First-principles data

Sr2CuO2Cl (R-3m), Vac_Cl^0 defect, 24-atom simulation cell; r²SCAN; calculated maximum bandgap in the neighbourhood of the Fermi energy 1.022 eV; calculated E_gap (HOMO-LUMO) 0.479 eV